Formula	Symmetry	System	Functional	Remark	ΔEf [eV]
InGa6N7	R3	neutral N interstitial, 28-atom cell, from the pure elements	WC	doubtful: it includes the strain energy of another functional's geometry	4.75
Ti3MoSi4	Pm	neutral Ti vacancy (VTi) (site 1 of 3), 32-atom supercell, elemental reference states	OFR2	doubtful: it includes the strain energy of another functional's geometry	2.50
ScIn6GaN8	C2/m	neutral In vacancy (VIn) (site 1 of 3), 32-atom supercell, elemental reference states	PBEsol	-	4.54
Pb7Se6Te	R-3m	neutral Se on the Pb site (SePb) (site 3 of 4), 42-atom supercell, elemental reference states	PBEsol	doubtful	2.48